{"compound": "Li2Rh3B2", "space_group": "Pbam", "system": "axes c < a < b", "method": "r2SCAN", "lattice constant a [Å]": 5.755, "lattice constant b [Å]": 9.455, "lattice constant c [Å]": 2.829}
{"compound": "Ca+Si co-substituted GaN in the zinc blende structure (cation site fractions: Ca 16.7%, Si 16.7%)", "system": "stress-free, Ga32Ca8Si8N48 SQS supercell, one configuration", "method": "r2SCAN+rVV10", "remark": "not checked against measurements", "lattice constant a [Å]": 4.550}